Computed values

BeF₆Ni [#148] / HSE06 / theoretical bandgap 3.68 eV
AgO₅TaTi [#2] / HSE06 / theoretical bandgap 3.65 eV
Al₂₀Cu₄S₃₁Te [#1] / HSE06 / theoretical bandgap 2.73 eV
GeI₄Zn [#63] / HSE06 / theoretical bandgap 2.41 eV
Bi₁₀EuGe₁₂HfTe₃₆ [#5] / HSE06 / theoretical bandgap 1.06 eV
Er6AuAl5O18 [P21], no spin / r²SCAN0 (remark: 4f levels left out) / theoretical bandgap 3.97 eV
MoNaO₃ [#62] / r2SCAN / theoretical bandgap 0.00 eV
Al₂Ni₂Si [#164] / HSE06 / theoretical bandgap 0.00 eV
Cs2GeSe3 [C2/m] / an optimally tuned hybrid with spin-orbit coupling / theoretical bandgap 3.68 eV
PaS₄Sc [#12] / rev-vdW-DF2 / theoretical bandgap 1.21 eV
AlN₂Ti [#166] / r2SCAN / theoretical bandgap 0.00 eV
BiO₇VW [#4] / HSE06 / theoretical bandgap 2.61 eV
AlGa₂Rb₃Te₆ [#15] / HSE06 / theoretical bandgap 2.26 eV
Ge₂Na₂O₃ [#199] / PBE0 / theoretical bandgap 2.48 eV
Cu₃Hf₅In₃Pb₂Pt₂ [#8] / HSE06 / theoretical bandgap 0.27 eV
CuGa2AsSe2 [I-4m2] / HSE06 / theoretical bandgap 0.89 eV